Compound  Symmetry  Case  Theory  Remark  Surface energy σ [J m⁻²]
Cu2GaAlTe4  I-4  (100) surface  r2SCAN+rVV10  -  0.86
Ge2Se3(011)  P2_1/c, monoclinic  -  r2SCAN+rVV10  -  0.30
TbFeB  Pnma  (101) surface  r2SCAN meta-GGA  -  1.35
MgHgZn2Se4(102)  I-42m, tetragonal  -  r2SCAN meta-GGA  -  0.37
defect chalcopyrite ZnGa2Te4(103)  -  -  r2SCAN+rVV10  -  0.53
BaCu3Se3(001)  Immm, orthorhombic  -  r2SCAN meta-GGA  -  0.42
Fe2Ni8Ge(100)  C2/m, monoclinic  -  r2SCAN meta-GGA  -  2.13
Sr2Al6O11(031)  Pnnm, orthorhombic  -  r2SCAN+rVV10  may be polar  2.03